{"formula": "Ga_Al defect near the interface between amorphous Al2O3 and the amorphous InGaZnO4 beneath it", "case": "a-Al2O3 side, 4.9 Å from interface 2, site with 5 O nearest neighbors", "xc": "HSE06", "remark": "one site in one model", "integrated spin density in charge state 0 [μB]": 0.00, "minimum bond length at the Ga atom (Ga–O bond), charge state 0 [Å]": 1.850, "IAO atomic charge of Ga for the defect in charge state 0 [e]": 1.17}
{"formula": "the gas-phase abstraction SiH(N(CH3)2)3 + F → Si(N(CH3)2)3 + HF", "xc": "r²SCAN-D4//ωB97X-D3(BJ)", "298 K reaction enthalpy [kJ mol⁻¹]": -182.5}
{"formula": "amorphous HfO2 on monolayer WS2", "case": "S atom (bonded to 3 W at 2.37 Å; 3.2 Å from the defect's centre; 1.4 Å into the monolayer WS2 from the other interface) at an S vacancy (charge 0; 1.5 Å into the monolayer WS2 from the interface) in a stack", "xc": "HSE06 ΔSCF on HSE06+D3(BJ) geometries", "remark": "atoms' shifts narrowly missed their lab check; one small model of the interface", "S 2p core-level shift relative to the same atom in the defect-free structure [eV]": -0.07}
{"formula": "α-Al2O3", "sg": "R-3c", "case": "Co on Al's site, net spin 2 μB at charge 0 and 3 μB at charge -1, in a metastable form at charge 0", "xc": "HSE06", "remark": "a lower electronic state was found; from an extrapolated curve; such barriers missed their lab check, and real ones can be far lower", "classical hole capture barrier at charge -1 from the configuration coordinate diagram [eV]": 0.35}
{"formula": "Si–Si bond rupture in aqueous medium with F⁻ as the etching species (silicon represented by the cluster Si(OH)3–Si(SiH3)3)", "case": "associative pathway, 3 additional explicit waters, etchant concentration 1 mol/L", "xc": "ωB97M-V/SMD//B3LYP-D4", "remark": "this method missed its lab check; the change with temperature is unreliable", "free energy of activation ΔG_act (80 °C, max. rise from reactants or any prior minimum) [kJ mol⁻¹]": 53.2, "log10 of the per-bond transition state theory rate in s⁻¹ at 80 °C in 1 M etchant": 5.0}
{"formula": "rutile GeO2", "case": "F–N defect pair (F_{O}–N_{O}), charge 0, C2v symmetry, local vibrational mode: the highest of 2", "xc": "HSE06 at r²SCAN's lattice", "remark": "its lab check passed, but had no case like this; may lie within the host's longitudinal optical band", "mode frequency (harmonic) [cm-1]": 917}
{"formula": "Hf", "sg": "P63/mmc", "case": "vacancy-mediated migration of Ir, on the Hf sublattice, in a pair with one Hf vacancy", "xc": "r2SCAN", "remark": "this method missed its lab check on differences between solutes", "Ea for diffusion, equilibrium cv [eV]": 3.31, "Ea for diffusion at constant cv [eV]": 0.79}
{"formula": "F-terminated Si(110) with one F per top-layer Si atom", "case": "etch step (*Si)SiF3 + Cl(g) → *Si• + SiClF3(g) (Cl• breaking the last Si-Si back bond; once the site has reacted with 2 F2), lateral cell area of 1.25 nm²", "xc": "HSE06-D3(BJ)//r²SCAN+rVV10", "remark": "this method missed its lab check on barriers; a barrierless path may exist; semilocal DFT tends to lower or remove radicals' barriers", "activation energy Ea, referenced to the adsorbed state [eV]": 0.48, "barrier for the reverse step, starting from the adsorbed products [eV]": 4.06, "overall activation barrier including product desorption (maximum energy increase from any state to a subsequent one) [eV]": 0.48}